compound; system; method; remark; O 1s XPS binding energy shift vs. the mean over O atoms in the defect-free film [eV]
InGaZnO4 in the amorphous state; "O atom (neighbours Ga at 1.91 Å (which has 4 O), Ga at 2.01 Å (4 O), Zn at 2.07 Å (5 O), In at 2.16 Å (5 O); 2.56 Å from the defect) at an O vacancy holding one H (charge +1; as H on metal; the missing O was bonded to 3 In and 1 Ga; nearest metals Ga at 1.9 Å, In at 2.2 Å, In at 2.4 Å, In at 2.6 Å and Ga at 3.6 Å)"; LAK ΔSCF on r2SCAN geometries; "not checked against measurements; a learned potential made the glass; without the cell's charged background, about 0.2 eV higher per unit of positive charge"; 0.85